First-principles data

Compound	Space group	Method	Calculated bandgap energy [eV]	experiment
SrCrO₄	#141	GGA-PBE	2.44	SrCrO4 (P21/c): band gap 2.44 eV